compound; symmetry; system; theory; result
AgInTe2; I-42d; (110) surface, ending in AgInTe2 over AgInTe2; r2SCAN+rVV10; "shift of the outer Ag atoms toward the vacuum, relative to the slab midplane -0.72 angstrom; shift of the outer In atoms toward the vacuum, relative to the slab midplane -0.66 angstrom"
BaVO2(AsO4); P21/c; (010) surface, ending in O over Ba; r²SCAN; shift of the outer O atoms toward the vacuum, relative to the slab midplane -0.23 angstrom
Sn2MgAgTe4; P2/m, no. 10; (100) face, half a plane of AgMg termination above 2 Te; r2SCAN+rVV10; "shift of the outer Mg atoms toward the vacuum, relative to the slab midplane -0.99 angstrom; shift of the outer Ag atoms toward the vacuum, relative to the slab midplane -1.29 angstrom"
YZrAs2; R-3m; (10-14) surface, ending in YZrAs2 over YZrAs2; r²SCAN; "shift of the outer As atoms toward the vacuum, relative to the slab midplane 0.13 angstrom; shift of the outer Zr atoms toward the vacuum, relative to the slab midplane -0.24 angstrom; shift of the outer Y atoms toward the vacuum, relative to the slab midplane -0.07 angstrom"